Computed values

compound, space group, case, functional, average volume per atom [A^3/atom]
Sr2LuInTe4, Imma, C2/m order with 62% unlike pairs, DFT (r2SCAN), 34.5
V3Al2C2N3, R3m, -3% biaxial strain in the (10-10) plane, MACE-MPA-0 (machine-learned potential), 8.6